Calculated properties

rocksalt RbCl by HSE06+D3 -> electronic permittivity 2.27 [observed: electronic permittivity = 2.19 (rock-salt, square of optical refractive index)]